Relaxed structures from a DFT study of SiH2Cl adsorbed on Ni/Si-terminated NiSi(111) precovered with 1.3 iPr-amd per nm²

They can include metastable forms and reference structures, such as a clean host or a free molecule. Learned potentials proposed many of the starting structures, and made any amorphous part.

A slab (C16ClH36N4Ni56Si65), relaxed in rev-vdW-DF2 with the first 68 atoms held:
178
Lattice="12.7812 0 0 -2.3901 12.0786 0 0 0 27.5" pbc="T T F"
Si 12.391 1.375 6
Si 5.402 4.395 6
Si 11.195 7.415 6
Si 4.207 10.434 6
Ni 7.761 0.351 6.214
Ni 0.773 3.371 6.214
Ni 6.566 6.391 6.214
Ni -0.422 9.41 6.214
Si 2.795 2.331 6.349
Si 8.588 5.351 6.349
Si 1.6 8.37 6.349
Si 7.393 11.39 6.349
Si 8.068 2.721 6.425
Si 1.08 5.741 6.425
Si 6.873 8.76 6.425
Si -0.115 11.78 6.425
Ni 10.09 1.681 6.56
Ni 3.102 4.701 6.56
Ni 8.895 7.721 6.56
Ni 1.907 10.74 6.56
Si 5.46 0.657 6.774
Si 11.253 3.677 6.774
Si 4.265 6.697 6.774
Si 10.058 9.716 6.774
Ni 4.741 2.824 7.511
Ni 10.534 5.844 7.511
Ni 3.546 8.863 7.511
Ni 9.339 11.883 7.511
Ni 1.213 1.257 7.78
Ni 7.007 4.277 7.78
Ni 0.018 7.296 7.78
Ni 5.811 10.316 7.78
Si 7.483 0.404 8.517
Si 0.494 3.424 8.517
Si 6.288 6.443 8.517
Si -0.701 9.463 8.517
Ni 8.646 2.4 8.731
Ni 1.658 5.42 8.731
Ni 7.451 8.439 8.731
Ni 0.463 11.459 8.731
Si 10.668 1.36 8.866
Si 3.16 1.75 8.942
Si 3.68 4.379 8.866
Si 8.953 4.77 8.942
Si 9.473 7.399 8.866
Si 1.965 7.789 8.942
Si 2.485 10.419 8.866
Si 7.758 10.809 8.942
Ni 5.182 0.71 9.077
Ni 10.975 3.73 9.077
Ni 3.987 6.749 9.077
Ni 9.78 9.769 9.077
Si 6.345 2.706 9.291
Si -0.643 5.725 9.291
Si 5.15 8.745 9.291
Si -1.838 11.765 9.291
Ni -0.167 1.853 10.028
Ni 5.627 4.873 10.028
Ni -1.362 7.892 10.028
Ni 4.432 10.912 10.028
Ni 9.087 0.286 10.296
Ni 2.099 3.305 10.296
Ni 7.892 6.325 10.296
Ni 0.903 9.345 10.296
Si 8.368 2.453 11.033
Si 1.38 5.472 11.033
Si 7.173 8.492 11.033
Si 0.185 11.512 11.033
Ni 3.728 1.437 11.24
Ni 9.526 4.437 11.218
Ni 8.319 10.499 11.241
Ni 2.504 7.484 11.271
Si 5.768 0.392 11.403
Si 11.559 3.384 11.424
Si 4.535 6.407 11.41
Si 10.354 9.442 11.404
Si 2.829 9.863 11.441
Si 11.022 0.791 11.47
Si 4.03 3.811 11.464
Ni -0.952 5.747 11.54
Si 9.815 6.822 11.472
Ni 4.829 8.768 11.53
Ni 6.055 2.752 11.571
Ni -2.126 11.81 11.599
Si 1.433 1.729 11.771
Si 7.238 4.745 11.789
Si 0.21 7.763 11.882
Si 6.018 10.772 11.854
Ni 6.499 6.921 12.517
Ni 7.706 0.91 12.596
Ni 0.711 3.933 12.594
Ni -0.498 9.975 12.619
Ni 9.945 2.371 12.847
Ni 2.951 5.389 12.848
Ni 8.72 8.384 12.845
Ni 1.768 11.43 12.839
Si 3.401 1.426 13.603
Si 9.212 4.436 13.594
Si 8.07 10.495 13.602
Ni 11.507 0.503 13.713
Ni 4.542 3.51 13.664
Ni 10.305 6.527 13.688
Si 2.228 7.453 13.664
Ni 3.331 9.536 13.657
Si 5.233 8.38 13.82
Si 6.457 2.386 13.926
Si -0.496 5.46 13.854
Si 3.739 11.894 13.949
Ni 1.051 1.64 13.963
Si 11.896 2.869 14.007
Ni 6.855 4.664 13.982
Si 4.905 5.864 14.017
Si 10.655 8.911 13.954
Si -1.742 11.449 13.981
Ni 5.753 10.733 14.14
Ni -0.098 7.789 14.183
Si 9.294 0.667 14.271
Si 2.329 3.607 14.263
Si 8.078 6.584 14.284
Si 1.144 9.733 14.288
H 9.097 2.886 15.725
H 1.19 12.009 15.712
H 6.252 8.682 15.882
N 8.981 0.882 16.049
H 11.125 6.567 16.092
N 0.927 10.018 16.064
N 6.129 10.706 16.126
N -0.241 8.025 16.174
H 0.428 5.424 16.503
C 9.029 2.252 16.627
Si 2.669 3.731 16.585
C 1.16 11.383 16.622
H 3.335 11.225 16.68
H 6.853 2.337 16.759
C 0.356 9.014 16.801
C 6.24 9.367 16.754
H 8.404 9.483 16.846
C 6.425 11.813 16.774
H 11.191 2.225 16.923
C -1.011 6.978 16.89
H 4.106 9.012 16.915
H 3.747 2.76 16.951
H -0.977 11.63 16.99
Cl 3.416 5.606 17.201
C 7.733 2.678 17.325
C 2.512 11.595 17.309
C 10.284 2.565 17.447
H 7.689 3.778 17.36
C -0.134 5.825 17.359
C 7.574 9.079 17.448
C -0.016 11.913 17.448
H 5.051 0.598 17.46
H 2.42 0.932 17.468
H 1.506 3.452 17.488
H 7.706 7.988 17.506
H 10.353 3.657 17.567
C 5.003 8.955 17.552
H 10.348 8.437 17.675
H -0.759 5.015 17.762
H 5.117 7.911 17.881
H 9.972 6.742 18.041
C 10.792 7.473 17.963
H 0.594 6.114 18.129
C 0.509 9.043 18.303
H 2.584 11.111 18.295
C 6.635 11.859 18.265
H 7.648 2.312 18.359
H 4.833 9.578 18.443
H 10.268 2.124 18.453
H 7.651 9.478 18.469
H 0.002 11.57 18.491
H 7.712 11.866 18.492
H 1.38 9.639 18.585
H 8.591 0.689 18.69
H 0.658 8.027 18.68
H -0.374 9.464 18.802
H 6.179 11 18.761
H 11.239 7.571 18.961

A slab (C16ClH36N4Ni56Si65), relaxed in rev-vdW-DF2 with the first 68 atoms held:
178
Lattice="12.7812 0 0 -2.3901 12.0786 0 0 0 27.5" pbc="T T F"
Si 12.391 1.375 6
Si 5.402 4.395 6
Si 11.195 7.415 6
Si 4.207 10.434 6
Ni 7.761 0.351 6.214
Ni 0.773 3.371 6.214
Ni 6.566 6.391 6.214
Ni -0.422 9.41 6.214
Si 2.795 2.331 6.349
Si 8.588 5.351 6.349
Si 1.6 8.37 6.349
Si 7.393 11.39 6.349
Si 8.068 2.721 6.425
Si 1.08 5.741 6.425
Si 6.873 8.76 6.425
Si -0.115 11.78 6.425
Ni 10.09 1.681 6.56
Ni 3.102 4.701 6.56
Ni 8.895 7.721 6.56
Ni 1.907 10.74 6.56
Si 5.46 0.657 6.774
Si 11.253 3.677 6.774
Si 4.265 6.697 6.774
Si 10.058 9.716 6.774
Ni 4.741 2.824 7.511
Ni 10.534 5.844 7.511
Ni 3.546 8.863 7.511
Ni 9.339 11.883 7.511
Ni 1.213 1.257 7.78
Ni 7.007 4.277 7.78
Ni 0.018 7.296 7.78
Ni 5.811 10.316 7.78
Si 7.483 0.404 8.517
Si 0.494 3.424 8.517
Si 6.288 6.443 8.517
Si -0.701 9.463 8.517
Ni 8.646 2.4 8.731
Ni 1.658 5.42 8.731
Ni 7.451 8.439 8.731
Ni 0.463 11.459 8.731
Si 10.668 1.36 8.866
Si 3.16 1.75 8.942
Si 3.68 4.379 8.866
Si 8.953 4.77 8.942
Si 9.473 7.399 8.866
Si 1.965 7.789 8.942
Si 2.485 10.419 8.866
Si 7.758 10.809 8.942
Ni 5.182 0.71 9.077
Ni 10.975 3.73 9.077
Ni 3.987 6.749 9.077
Ni 9.78 9.769 9.077
Si 6.345 2.706 9.291
Si -0.643 5.725 9.291
Si 5.15 8.745 9.291
Si -1.838 11.765 9.291
Ni -0.167 1.853 10.028
Ni 5.627 4.873 10.028
Ni -1.362 7.892 10.028
Ni 4.432 10.912 10.028
Ni 9.087 0.286 10.296
Ni 2.099 3.305 10.296
Ni 7.892 6.325 10.296
Ni 0.903 9.345 10.296
Si 8.368 2.453 11.033
Si 1.38 5.472 11.033
Si 7.173 8.492 11.033
Si 0.185 11.512 11.033
Ni 3.728 1.437 11.24
Ni 9.526 4.437 11.218
Ni 8.32 10.499 11.24
Ni 2.504 7.484 11.27
Si 5.768 0.392 11.403
Si 11.56 3.384 11.424
Si 4.535 6.407 11.41
Si 10.354 9.442 11.404
Si 2.829 9.863 11.442
Si 11.022 0.791 11.47
Si 4.03 3.811 11.463
Ni -0.952 5.747 11.539
Si 9.815 6.822 11.471
Ni 4.829 8.768 11.53
Ni 6.055 2.752 11.57
Ni -2.126 11.81 11.599
Si 1.433 1.729 11.772
Si 7.238 4.745 11.788
Si 0.21 7.763 11.881
Si 6.019 10.772 11.854
Ni 6.499 6.922 12.517
Ni 7.707 0.91 12.595
Ni 0.712 3.933 12.594
Ni -0.498 9.975 12.619
Ni 9.945 2.372 12.846
Ni 2.951 5.389 12.849
Ni 8.721 8.385 12.845
Ni 1.768 11.429 12.84
Si 3.401 1.425 13.604
Si 9.212 4.437 13.593
Si 8.072 10.496 13.601
Ni 11.508 0.504 13.713
Ni 4.542 3.51 13.662
Ni 10.305 6.528 13.687
Si 2.228 7.453 13.663
Ni 3.331 9.536 13.658
Si 5.234 8.381 13.821
Si 6.457 2.385 13.924
Si -0.497 5.459 13.851
Si 3.74 11.894 13.95
Ni 1.052 1.641 13.964
Si 11.896 2.87 14.008
Ni 6.856 4.663 13.981
Si 4.906 5.864 14.017
Si 10.655 8.911 13.956
Si -1.742 11.449 13.982
Ni 5.755 10.733 14.139
Ni -0.098 7.789 14.181
Si 9.295 0.669 14.27
Si 2.331 3.606 14.265
Si 8.078 6.584 14.285
Si 1.143 9.732 14.289
H 9.067 2.891 15.721
H 1.213 12.003 15.721
H 6.3 8.686 15.873
N 8.978 0.886 16.047
H 11.142 6.548 16.088
N 0.926 10.013 16.066
N 6.145 10.707 16.124
N -0.237 8.018 16.173
H 0.47 5.433 16.482
C 9.008 2.257 16.623
Si 2.693 3.725 16.585
C 1.176 11.373 16.628
C 6.282 9.367 16.747
H 3.348 11.184 16.682
H 6.83 2.308 16.759
C 0.357 9.007 16.802
H 8.445 9.519 16.83
C 6.431 11.816 16.772
H 11.169 2.26 16.919
H 3.772 2.75 16.938
C -0.994 6.959 16.886
H 4.154 8.978 16.921
H -0.957 11.66 16.991
Cl 3.454 5.596 17.198
C 7.705 2.667 17.321
H 7.644 3.766 17.348
C -0.103 5.813 17.341
C 2.532 11.564 17.314
C 10.258 2.587 17.443
C 7.623 9.102 17.435
H 5.087 0.563 17.47
H 2.467 0.931 17.496
H 1.539 3.45 17.5
H 7.773 8.013 17.491
C 0.007 11.914 17.458
H 10.312 3.68 17.564
C 5.056 8.934 17.552
H -0.716 4.986 17.729
H 10.355 8.397 17.692
H 5.189 7.89 17.875
H 9.996 6.695 18.042
C 10.809 7.435 17.968
H 0.618 6.102 18.119
C 0.504 9.034 18.305
H 2.599 11.074 18.297
C 6.641 11.864 18.263
H 10.248 2.144 18.448
H 7.629 2.305 18.357
H 4.882 9.55 18.446
H 7.698 9.501 18.456
H 0.012 11.554 18.496
H 7.718 11.888 18.49
H 1.369 9.635 18.593
H 8.583 0.687 18.689
H 0.659 8.018 18.68
H -0.384 9.447 18.8
H 6.199 10.999 18.759
H 11.259 7.527 18.965

A slab (C16ClH36N4Ni56Si65), relaxed in rev-vdW-DF2 with the first 68 atoms held:
178
Lattice="12.7812 0 0 -2.3901 12.0786 0 0 0 27.5" pbc="T T F"
Si 12.391 1.375 6
Si 5.402 4.395 6
Si 11.195 7.415 6
Si 4.207 10.434 6
Ni 7.761 0.351 6.214
Ni 0.773 3.371 6.214
Ni 6.566 6.391 6.214
Ni -0.422 9.41 6.214
Si 2.795 2.331 6.349
Si 8.588 5.351 6.349
Si 1.6 8.37 6.349
Si 7.393 11.39 6.349
Si 8.068 2.721 6.425
Si 1.08 5.741 6.425
Si 6.873 8.76 6.425
Si -0.115 11.78 6.425
Ni 10.09 1.681 6.56
Ni 3.102 4.701 6.56
Ni 8.895 7.721 6.56
Ni 1.907 10.74 6.56
Si 5.46 0.657 6.774
Si 11.253 3.677 6.774
Si 4.265 6.697 6.774
Si 10.058 9.716 6.774
Ni 4.741 2.824 7.511
Ni 10.534 5.844 7.511
Ni 3.546 8.863 7.511
Ni 9.339 11.883 7.511
Ni 1.213 1.257 7.78
Ni 7.007 4.277 7.78
Ni 0.018 7.296 7.78
Ni 5.811 10.316 7.78
Si 7.483 0.404 8.517
Si 0.494 3.424 8.517
Si 6.288 6.443 8.517
Si -0.701 9.463 8.517
Ni 8.646 2.4 8.731
Ni 1.658 5.42 8.731
Ni 7.451 8.439 8.731
Ni 0.463 11.459 8.731
Si 10.668 1.36 8.866
Si 3.16 1.75 8.942
Si 3.68 4.379 8.866
Si 8.953 4.77 8.942
Si 9.473 7.399 8.866
Si 1.965 7.789 8.942
Si 2.485 10.419 8.866
Si 7.758 10.809 8.942
Ni 5.182 0.71 9.077
Ni 10.975 3.73 9.077
Ni 3.987 6.749 9.077
Ni 9.78 9.769 9.077
Si 6.345 2.706 9.291
Si -0.643 5.725 9.291
Si 5.15 8.745 9.291
Si -1.838 11.765 9.291
Ni -0.167 1.853 10.028
Ni 5.627 4.873 10.028
Ni -1.362 7.892 10.028
Ni 4.432 10.912 10.028
Ni 9.087 0.286 10.296
Ni 2.099 3.305 10.296
Ni 7.892 6.325 10.296
Ni 0.903 9.345 10.296
Si 8.368 2.453 11.033
Si 1.38 5.472 11.033
Si 7.173 8.492 11.033
Si 0.185 11.512 11.033
Ni 3.736 1.417 11.209
Ni 9.508 4.457 11.239
Ni 8.319 10.498 11.246
Ni 2.51 7.484 11.253
Si 5.777 0.381 11.4
Si 11.54 3.393 11.404
Si 4.537 6.406 11.404
Si 9.823 6.848 11.442
Si 10.378 9.459 11.408
Si 2.839 9.853 11.442
Si 11.015 0.797 11.476
Si 4.022 3.796 11.469
Ni -0.963 5.758 11.541
Ni 4.839 8.765 11.537
Ni 6.043 2.735 11.554
Ni -2.13 11.816 11.59
Si 1.444 1.732 11.788
Si 7.221 4.735 11.838
Si 0.214 7.766 11.887
Si 6.017 10.774 11.875
Ni 0.712 3.917 12.523
Ni 7.711 0.912 12.595
Ni 6.494 6.925 12.562
Ni -0.478 9.98 12.62
Ni 2.924 5.361 12.84
Ni 8.767 8.446 12.818
Ni 1.781 11.428 12.823
Ni 9.949 2.402 12.853
Si 3.415 1.402 13.575
Si 9.224 4.478 13.602
Si 2.27 7.469 13.629
Si 8.075 10.525 13.614
Ni 11.51 0.528 13.711
Ni 4.499 3.494 13.686
Ni 10.334 6.549 13.668
Ni 3.352 9.544 13.664
Si -0.493 5.435 13.835
Si 5.293 8.448 13.842
Si 6.408 2.353 13.913
Ni 1.059 1.647 13.982
Si 11.918 2.899 14.007
Si 4.85 5.872 13.955
Si 10.712 8.907 14.011
Si -1.748 11.453 13.967
Si 3.743 11.893 13.955
Ni 6.853 4.67 14.11
Si 8.135 6.756 14.208
Ni -0.029 7.771 14.203
Ni 5.775 10.771 14.177
Si 9.302 0.722 14.279
Si 2.29 3.554 14.271
Si 1.153 9.759 14.275
H 0.933 12.05 15.662
H 8.923 2.971 15.843
H 6.781 4.486 15.792
H 6.25 8.742 16.021
N 0.947 10.054 16.046
N 9.036 0.939 16.054
Si 7.18 5.977 16.147
H 1.782 5.71 16.225
N 0.19 7.881 16.224
N 6.181 10.771 16.173
H -0.667 6.031 16.252
C 1.015 11.443 16.58
C 9.025 2.277 16.695
H 11.2 2.322 16.734
H 3.202 11.46 16.657
H 5.967 6.53 16.809
C 0.655 8.959 16.815
C 6.516 11.878 16.794
C 6.26 9.463 16.859
C -0.054 6.616 16.96
H 4.115 9.202 16.992
H 8.431 9.537 16.985
H -1.128 11.469 16.966
H 4.803 0.879 17.203
H 7.087 3.201 17.156
C 1.233 5.816 17.174
C 2.346 11.858 17.223
C 10.358 2.636 17.37
C -0.197 11.825 17.433
H 2.134 0.844 17.494
H 10.417 3.726 17.495
H 0.988 4.806 17.537
C 7.766 2.454 17.584
C 7.578 9.181 17.588
H 7.192 1.522 17.657
Cl 8.552 5.657 17.719
H 7.696 8.099 17.72
C 4.99 9.161 17.66
H 1.91 6.285 17.905
H 11.028 7.423 18.069
H 5.049 8.149 18.088
C -0.922 6.718 18.221
C 0.947 9.032 18.295
H 2.445 11.545 18.274
C 6.826 11.939 18.271
H 10.483 2.176 18.36
H 11.419 5.729 18.41
H 7.911 11.824 18.42
H 1.644 9.843 18.511
H 4.823 9.87 18.485
H -0.137 11.433 18.458
H 8.023 2.793 18.598
H 1.403 8.098 18.637
H 7.649 9.618 18.591
H 8.928 0.818 18.703
H 6.313 11.152 18.826
H 0.031 9.194 18.877
H -0.368 7.003 19.123

A slab (C16ClH36N4Ni56Si65), relaxed in rev-vdW-DF2 with the first 68 atoms held:
178
Lattice="12.7812 0 0 -2.3901 12.0786 0 0 0 27.5" pbc="T T F"
Si 12.391 1.375 6
Si 5.402 4.395 6
Si 11.195 7.415 6
Si 4.207 10.434 6
Ni 7.761 0.351 6.214
Ni 0.773 3.371 6.214
Ni 6.566 6.391 6.214
Ni -0.422 9.41 6.214
Si 2.795 2.331 6.349
Si 8.588 5.351 6.349
Si 1.6 8.37 6.349
Si 7.393 11.39 6.349
Si 8.068 2.721 6.425
Si 1.08 5.741 6.425
Si 6.873 8.76 6.425
Si -0.115 11.78 6.425
Ni 10.09 1.681 6.56
Ni 3.102 4.701 6.56
Ni 8.895 7.721 6.56
Ni 1.907 10.74 6.56
Si 5.46 0.657 6.774
Si 11.253 3.677 6.774
Si 4.265 6.697 6.774
Si 10.058 9.716 6.774
Ni 4.741 2.824 7.511
Ni 10.534 5.844 7.511
Ni 3.546 8.863 7.511
Ni 9.339 11.883 7.511
Ni 1.213 1.257 7.78
Ni 7.007 4.277 7.78
Ni 0.018 7.296 7.78
Ni 5.811 10.316 7.78
Si 7.483 0.404 8.517
Si 0.494 3.424 8.517
Si 6.288 6.443 8.517
Si -0.701 9.463 8.517
Ni 8.646 2.4 8.731
Ni 1.658 5.42 8.731
Ni 7.451 8.439 8.731
Ni 0.463 11.459 8.731
Si 10.668 1.36 8.866
Si 3.16 1.75 8.942
Si 3.68 4.379 8.866
Si 8.953 4.77 8.942
Si 9.473 7.399 8.866
Si 1.965 7.789 8.942
Si 2.485 10.419 8.866
Si 7.758 10.809 8.942
Ni 5.182 0.71 9.077
Ni 10.975 3.73 9.077
Ni 3.987 6.749 9.077
Ni 9.78 9.769 9.077
Si 6.345 2.706 9.291
Si -0.643 5.725 9.291
Si 5.15 8.745 9.291
Si -1.838 11.765 9.291
Ni -0.167 1.853 10.028
Ni 5.627 4.873 10.028
Ni -1.362 7.892 10.028
Ni 4.432 10.912 10.028
Ni 9.087 0.286 10.296
Ni 2.099 3.305 10.296
Ni 7.892 6.325 10.296
Ni 0.903 9.345 10.296
Si 8.368 2.453 11.033
Si 1.38 5.472 11.033
Si 7.173 8.492 11.033
Si 0.185 11.512 11.033
Ni 3.727 1.426 11.223
Ni 9.53 4.458 11.225
Ni 8.337 10.487 11.244
Ni 2.517 7.482 11.261
Si 5.749 0.364 11.416
Si 11.552 3.387 11.402
Si 4.529 6.425 11.403
Si 10.36 9.428 11.426
Si 11.034 0.772 11.454
Si 4.019 3.807 11.469
Ni -0.966 5.755 11.538
Si 9.82 6.841 11.465
Si 2.842 9.832 11.471
Ni 6.051 2.728 11.563
Ni 4.864 8.786 11.577
Ni -2.122 11.794 11.575
Si 6.051 10.777 11.733
Si 1.429 1.732 11.79
Si 7.246 4.724 11.785
Si 0.232 7.758 11.893
Ni 7.693 0.883 12.54
Ni 0.699 3.928 12.555
Ni 6.431 6.961 12.594
Ni -0.492 9.963 12.627
Ni 9.963 2.34 12.793
Ni 1.753 11.406 12.824
Ni 2.968 5.36 12.91
Ni 8.722 8.39 12.875
Si 3.383 1.365 13.586
Si 9.252 4.369 13.602
Si 2.281 7.463 13.649
Si 7.977 10.475 13.625
Ni 11.507 0.482 13.678
Ni 4.515 3.428 13.673
Ni 10.242 6.487 13.719
Ni 3.394 9.527 13.696
Si -0.526 5.45 13.827
Si 4.99 5.705 13.95
Ni 5.658 10.758 13.901
Si -1.754 11.442 13.939
Ni 1.038 1.644 13.984
Si 6.405 2.243 13.956
Si 11.873 2.852 14.003
Ni 6.928 4.444 13.983
Si 10.681 8.865 13.979
Si 3.7 11.883 14.008
Si 5.482 8.532 14.082
Si 9.285 0.62 14.235
Si 8.003 6.547 14.188
Ni -0.061 7.759 14.188
Si 2.312 3.532 14.259
Si 1.168 9.732 14.285
N 7.074 5.878 15.61
H 0.642 12.021 15.63
C 5.625 6.385 15.696
N 5.57 7.833 15.695
N 0.86 10.037 16.042
H 1.572 5.62 16.234
H -0.843 6.057 16.21
N 0.087 7.867 16.207
H 8.85 5.162 16.349
H 6.329 10.479 16.369
Si 9.524 1.155 16.51
H 3.844 9.84 16.528
C 0.761 11.437 16.559
H 2.911 11.824 16.63
H 9.886 2.6 16.684
H 7.037 3.413 16.719
H 4.78 4.631 16.651
H 3.756 6.082 16.668
C 7.87 5.423 16.797
C 4.788 5.723 16.781
C 0.526 8.95 16.808
H 7.585 9.282 16.751
C -0.224 6.613 16.935
H -1.378 11.181 16.929
C 5.537 8.562 16.981
H 10.61 0.326 17.12
C 6.595 9.657 17.051
C 1.021 5.763 17.177
C 2.011 12.001 17.235
H 1.66 0.7 17.343
H 4.284 1.014 17.33
H 8.554 7.422 17.349
H 3.398 8.295 17.282
C 4.142 9.105 17.289
C -0.512 11.7 17.369
C 7.351 4.156 17.467
H 0.732 4.769 17.551
Cl 7.853 0.816 17.752
H 5.114 5.946 17.808
C 8.136 6.522 17.822
H 5.78 7.825 17.758
H 1.703 6.219 17.912
H 10.901 7.507 18.044
H 8.163 3.711 18.06
H 6.513 4.342 18.15
H 6.657 10.072 18.068
C -1.111 6.734 18.18
H 2.193 11.6 18.243
H 11.158 5.77 18.32
C 0.735 9.041 18.301
H 4.127 9.598 18.275
H 7.227 6.801 18.372
H -0.416 11.404 18.423
H 1.393 9.876 18.547
H 8.86 6.152 18.562
H 1.204 8.123 18.671
H -0.215 9.174 18.835
H -0.557 6.943 19.105
